Simulation summary

formula  symmetry  case  method  result
Ga2AlN3  Imm2, #44  -  DFT-r2SCAN  density ρ 5.22 g/cc; ΔE vs. competing phases 13 meV/atom; atomization energy per atom 4.91 eV/atom
zircon scandium vanadate  -  ruthenium dopant on a vanadium site (Ru_{V})  the study of a defect (r2SCAN, along one configuration coordinate)  full width at half maximum of the defect emission at 300 K 0.64 eV; defect Huang-Rhys factor S 13.7